Simulation summary

Formula; Symmetry; Case; Theory; E_vac − E_CBM [eV]
BiF3 (bismuth trifluoride); Cmcm; (001) face, 10.9 Å thick film; r²SCAN+D4+SOC; 4.22